crystal & case & functional & remark & common logarithm of the barrier-crossing frequency per free site, in s⁻¹, from the gas at 1 Torr and 400 °C & common logarithm of the barrier-crossing frequency per free site, in s⁻¹, from the gas at 1 Torr and 550 °C & common logarithm of the barrier-crossing frequency per free site, in s⁻¹, from the gas at 1 Torr and 700 °C \\
\hline
otherwise uncovered (10$\bar{1}$0) surface of InN & reaction H2(g) + C2H5* → H* + C2H6(g) (exchange with a surface group; the molecule's H atom bonds to the surface group's C atom, and the rest of the molecule stays on the surface) at a surface In atom, a neighbouring N bears H, 1.61 nm² cell & transition-state theory on r2SCAN+rVV10 & not checked against measurements & -3.3 & -2.0 & -1.1 \\